formula & symmetry & functional & result \\
\hline
Ir$_3$Ni$_3$Ti$_2$ & Pmmm, orthorhombic & r²SCAN & electronic DOS at the Fermi energy 0.53 per eV per atom \\
IrSnTe$_4$ & C2/m, monoclinic & r²SCAN+rVV10 & mean Sn Bader volume 21.8 Å3; mean Ir Bader volume 20.6 Å3; mean Te Bader volume 31.1 Å3 \\
Al$_3$CoNb$_2$ & P6$_3$/mmc, hexagonal & r²SCAN & ΔH$_f$ -0.47 eV/atom \\
Pu$_2$LiCsSe$_4$ & Cmcm, orthorhombic & r²SCAN+rVV10 shifted to the HSE06 gap & calculated optical absorption onset relative to E$_g$ 0.00 eV; direct absorption onset at α = 10 μm⁻¹ 1.91 eV; direct absorption coefficient at 589 nm 6.1 per μm; photovoltaic efficiency limit of a 0.5 μm film from direct optical transitions 26.6 % \\
ZrSc$_2$MnS$_6$ & R3, rhombohedral & r²SCAN & max. atomic-sphere spin moment m$_s$ 4.29 Bohr magnetons \\
Ba2AgAuBi2 & P-6m2 & HSE & bandgap calculated with spin–orbit coupling (SOC) 0.08 eV \\
YTlFr$_2$I$_6$ & Fm-3m, cubic & r²SCAN+rVV10 & ΔH$_f$ -1.49 eV/atom \\
MnBiSe$_2$Br & Pnma, orthorhombic & r²SCAN+rVV10 & unsigned on-site spin magnetic moment (Mn, w/ SOC) 4.37 Bohr magnetons \\